Simulation summary

tetragonal ordered HgSe0.5Te0.5 (space group I-42m)
functional: Stillinger-Weber (force field)
relative energy vs. the P-4m2 ordering with 33% heteroatomic pairs: -1.133 meV atom⁻¹